First-principles data

| Compound | Space group | System | Functional | Remark | Result |
|---|---|---|---|---|---|
| Er2Mg | #139 | - | PBEsol | - | density of states within about 0.2 eV of the Fermi level 4.297 states/eV per atom; mean Fermi velocity 0.598 10⁵ m/s; spin polarisation near the Fermi level -80.60 %; largest spin moment on one atom 2.381 μB |
| Pd2NpGe2 | #139 | (100) slab, 4.1 Å film | PBEsol | - | density of states within about 0.2 eV of the Fermi level 1.650 states/eV per atom; spin polarisation near the Fermi level 60.65 % |
| La4Br5Cl | C2/m | - | TM | - | density of states within about 0.2 eV of the Fermi level 0.449 states/eV per atom |
| NiCo3Ir | #160 | (11-20) slab, 6.4 Å film | r2SCAN | - | density of states within about 0.2 eV of the Fermi level 0.916 states/eV per atom; spin polarisation near the Fermi level -51.44 %; largest spin moment on one atom 2.130 μB |
| Al3CuPt4 | #69 | (100) slab, 5.9 Å film | PBEsol | doubtful | density of states within about 0.2 eV of the Fermi level 0.486 states/eV per atom |
| Ta4Rh5 | I4/mmm | (100) surface, 8.4 Å film | r²SCAN+SOC | - | density of states within about 0.2 eV of the Fermi level 0.816 states/eV per atom |
| InGaBi2 | I-42d | - | HSE06 | - | density of states within about 0.2 eV of the Fermi level 0.023 states/eV per atom |
| Fe2Ni5 | C2/c | (001) surface, 12.7 Å film | r2SCAN | - | density of states within about 0.2 eV of the Fermi level 0.894 states/eV per atom; spin polarisation near the Fermi level -66.79 %; largest spin moment on one atom 3.299 μB |